Computed values

crystal  space group  case  functional  work function [eV]
(100) MoP<sub>2</sub> surface  Cmc2<sub>1</sub>, #36  4.7 Å film  GGA-PBEsol  4.42